Computed values

Compound & System & Method & Remark & q(E_F = E_VBM), GaAs [e] & Stable charge state for the Fermi level at the GaAs conduction band minimum [e] \\
\hline
As vacancy with 2 added H near the interface of Al₂O₃ on Ga-terminated GaAs(001) & 1.7 Å into GaAs from interface 1 (cation-terminated top (001) face of GaAs, in contact with Al₂O₃) & r²SCAN & one site in one model; shallow levels aren't counted; includes a wider rearrangement of the stack & 1 & -1 \\
H_i near the HfO₂/GaAs(110) interface & 0.0 Å into the GaAs from interface 2, the lower (110) face of GaAs against HfO2, bonded to 1 H at charge +1, bonded to 1 Hf at charge -1 & HSE & one site in one model; shallow levels aren't counted; the defect moves or rebonds away from this site & 1 & -1 \\